With HSE06, we obtain for monoclinic TaLuSe4 (P2/c) a calculated energy gap of 1.15 eV. With MACE-MPA-0 (machine-learned potential), we obtain for tetragonal Al2RbKO4 (I-4) an E_form of -2.68 eV atom⁻¹. Calculations on rhombohedral AlIn4P2As3 (R3m) with r2SCAN yield an electron effective mass of 0.06 m₀. With rev-vdW-DF2, we obtain for trigonal Se (P3_121) (sheared by +1.5% between the [11-20] and [0001] axes) (remark: doubtful: the differences between the cells may be largely numerical noise or rounding) an average lattice thermal conductivity at 300 K of 2.740 W/mK, a κph(300 K) perpendicular to the c axis of 1.691 W/mK, a κL along the c axis at 300 K of 4.838 W/mK and an average lattice thermal conductivity of the isotopically pure crystal at 300 K of 2.792 W/mK. In the lab, unstrained Se (P3121) shows a thermal conductivity of 2 W/(m K) (298 K). In the lab, unstrained Se (gray (trigonal), P3121) shows a thermal conductivity of 1.31 W/(m K) (in the basal plane, 298 K). In the lab, unstrained Se (gray, P3121) shows a thermal conductivity of 4.52 W/(m K) (along c, 300 K). Calculations on orthorhombic AuCuRb2O4 (Amm2) with r2SCAN yield a lowest optical phonon frequency at Γ (imaginary shown as negative) of 63.20 1/cm. Calculations on LaMgNi2Ga2 (P-3m1) with HSEsol yield a volume per atom of 17.6 Å³ per atom. Calculations on tetragonal Cr2NbTa3 (P4/mmm) with LDA yield a volume per atom of 15.1 Å³ per atom. Calculations on monoclinic Au2Cs6IBr3 (C2) with LDA (remark: doubtful: it includes the strain energy of another functional's geometry) yield an E_form of -1.40 eV atom⁻¹. With optB86b-vdW, we obtain for orthorhombic Pt2YLa (Amm2) a density of states N(E) averaged over approximately EF ± 0.2 eV of 0.677 states/eV per atom and a mean Fermi speed of 4.785 10⁵ m/s. With r2SCAN, we obtain for tetragonal Mg2SSe (P-4m2) (+1% biaxial strain parallel to (100)) a lattice constant c of 5.845 Å, a calculated density of 2.694 g/cm³, an average distance from each atom to its closest neighbor of 2.496 Å, a shortest center-to-vertex distance in the S coordination polyhedron of 2.472 Å, a largest S–ligand distance in the first coordination shell of 2.482 Å and a strain along the (100) plane normal of -0.847 %. With GLLB-SC, we obtain for tetragonal CdGeN2 (I-42d) a calculated direct gap Eg,dir of 1.703 eV. With r2SCAN+D4, we obtain for GaAl3Sb4 (Pmm2) a maximum phonon frequency at Γ (simulation cell) of 338.9 1/cm. With PBEsol+DMFT, we obtain for rhombohedral Sn6AuNi5 (R-3) a maximum dynamically screened moment of a d shell in the paramagnetic state of 0.070 Bohr magnetons, a largest instantaneous d-electron local moment of 0.975 Bohr magnetons and a quasiparticle mass enhancement of 1.202. With r2SCAN, we obtain for tetragonal SnBe2SiAs4 (I-4) (+1.6% (110) biaxial strain, out-of-plane dimension fixed) (remark: without LO-TO splitting) an ω_max(Γ) of 517 1/cm. Calculations on B11 AuTi with MS-PBEl yield a density of states N(E) averaged over approximately EF ± 0.2 eV of 0.513 states/eV per atom and a mean Fermi speed of 4.232 10⁵ m/s. Calculations on Ba2GeO4 (Ama2) with mBEEF yield an E_form of -2.75 eV atom⁻¹. Calculations on cubic InCu4Lu (F-43m) with HSE06 yield a calculated energy gap of 0.00 eV. With DD-r2SCANH, we obtain for rhombohedral Pb5STe4 (R3m) a calculated energy gap of 1.27 eV. Calculations on orthorhombic Pd3Eu2 (Immm) with PBEsol yield a total magnetic moment per atom of 2.76 Bohr magnetons per atom. Calculations on monoclinic PtNb4 (C2/m) with SG4 yield a density of states N(E) averaged over approximately EF ± 0.4 eV of 0.841 states/eV per atom. Calculations on trigonal MgCd3STe3 (P3m1) with r2SCAN (remark: without LO-TO splitting) yield an ω_max(Γ) of 282 1/cm. With rigid-ion Morse (force field), we obtain for cubic Sc4CaSrO8 (F-43m) a lowest optical phonon frequency at Γ (imaginary shown as negative) of 151.2 1/cm. With r2SCAN0, we obtain for triclinic AlSeCl7 (P1) (at a pressure of 8 GPa) a calculated direct gap Eg,dir of 4.919 eV. Calculations on orthorhombic AgPt2Ir (Pmmm) with PBEsol yield a shear sound speed (polycrystalline) of 2.133 km/s and a θD from elastic constants of 288.7 K. Calculations on orthorhombic Mg2BaAs2 (Fddd) with PET-OMAD-S (machine-learned potential) yield a volume per atom of 27.1 Å³ per atom. Calculations on ZrTiSi2 (Pmc21) with TM yield an E_form of -0.97 eV atom⁻¹. Calculations on orthorhombic HgCaSrF6 (Imm2) with r2SCAN+D3(BJ)-ATM yield a volume per atom of 14.5 Å³ per atom. Calculations on monoclinic SnZnAu2SeTe3 (Cm) with PBEsol yield a volume per atom of 29.5 Å³ per atom. Calculations on rhombohedral Zn2SiGeSe6 (R3) ([0001] axis strained by +1.5%, remaining dimensions unchanged) with r2SCAN+D3(BJ) yield an average distance from each atom to its closest neighbor of 2.398 Å, a shortest center-to-vertex distance in the Si coordination polyhedron of 2.471 Å and a largest Si–ligand distance in the first coordination shell of 2.478 Å. Calculations on YZnPO (P4/nmm) with PBEsol yield a lowest optical phonon frequency at Γ (imaginary shown as negative) of 54.01 1/cm, an average lattice thermal conductivity at 300 K of 7.556 W/mK, a κph(300 K) perpendicular to the c axis of 9.248 W/mK, a κL along the c axis at 300 K of 4.172 W/mK and an average lattice thermal conductivity of the isotopically pure crystal at 300 K of 7.669 W/mK. With r2SCAN, we obtain for Ag3AuTeSe (R3) (+1.6% biaxial strain in the (0001) plane) a volume per atom of 24.7 Å³ per atom. Calculations on L10 NiPd (P4/mmm) with PET-OMat-S (machine-learned potential) (remark: without LO-TO splitting) yield an ω_max(Γ) of 238 1/cm.